Computed values

| compound | symmetry | case | method | remark | result | expt. |
|---|---|---|---|---|---|---|
| As7Cu23S32ThZn | Cm | - | r2SCANh | - | ΔEf -0.40 eV per atom | - |
| Bi2Ge15Mo2Si15Sn30 | P1 | - | DFT-r2SCAN | - | crystal density 5.17 g cm⁻³; ΔE vs. competing phases 253 meV atom⁻¹; atomisation energy per atom 3.57 eV per atom | - |
| AsSSi | Pnna | (001)-oriented surface, against: water | band alignment (HSE06, as a correction to r2SCAN+rVV10) | - | height of the HSE06 conduction band edge above the water reduction level at pH 7 0.65 eV; band-edge overpotential for oxygen evolution χ(O₂) at pH 7 (HSE06) 0.95 eV; lower of the HER and OER driving forces at pH 7 for the most stable facet (HSE06) 0.65 eV | - |
| Li2PbS2 | P-3m1 | substitutional Cl on the S site | r2SCAN, against HSE06's band edges | with a trapped carrier that spread in a larger cell | dopant donor level below the CBM 0.52 eV; energy of the defect's acceptor level (E_VBM = 0) 2.07 eV; energy separation between the deepest defect level and the nearest band edge 0.52 eV | - |
| NaRh3O6 | Cmcm | - | DFT-r2SCAN | - | crystal density 5.37 g cm⁻³; ΔE vs. competing phases 87 meV atom⁻¹; atomisation energy per atom 4.49 eV per atom; Fermi-level density of states 0.69 per eV per atom | - |
| S16Se16Si15Ti | P1 | - | vdW-DF3-opt2 | - | magnetic moment 0.00 μ_B/atom | - |
| Yb6Cu22Zn | Fm-3m | - | DFT-r2SCAN | - | B0 94 GPa | - |
| Pd3S8 | R-3 | (3-1-21)-oriented surface | DFT-r2SCAN | - | surface energy γ 0.44 J/m² | - |
| Ba2F10Mg3 | C2/m | - | DFT-r2SCAN | - | ΔEf -3.99 eV per atom | - |
| 211 MAX phase AlCNb2 | - | - | DFT-r2SCAN | - | computed bandgap energy 0.00 eV | band gap 0 eV (MAX phase, a metal, no gap) |
| In6IrLi5Pd4 | F-43m | (331)-oriented surface | DFT-r2SCAN | - | r²SCAN adsorption energy E_ads of molecularly adsorbed CH4 -0.22 eV | - |
| AlSiTe | R-3m | - | r2SCAN+rVV10 | - | atomic volume 27.1 Å3/atom | - |